1. trigonal ordered RbSnP0.5Sb0.5 (P3m1): MACE-MPA-0 (machine-learned potential) C44 14.39 GPa, polycrystalline Poisson's ratio ν (Hill average) 0.268, vL (polycrystal) 3.195 km/s, S-wave velocity of the polycrystalline material 1.799 km/s, elastic Debye temperature θD 182.6 K